According to PBEsol on HSE06 geometries, Be at a substitutional site in diamond cubic Si (charge -1, spin 1/2, about C3v symmetry) (remark: probably depends on the cell's size) has a total net spin on beryllium atoms of 0.07 electrons and a total net spin on silicon atoms of 0.93 electrons.